DFT results

* single adsorbed nickel atom on a pseudomorphic nickel double layer supported on Ru(0001): PBEsol (remark: the same calculation in r2SCAN+rVV10 missed its lab check on metal adatoms; it's partly embedded in the top layer; the added element's arrangement is assumed) adatom binding energy relative to the free atom (negative = bound) -4.976 eV
* one adsorbed O atom on an Cu(110) substrate: PBEsol (remark: not checked against measurements) adatom binding energy relative to the free atom (negative = bound) -5.113 eV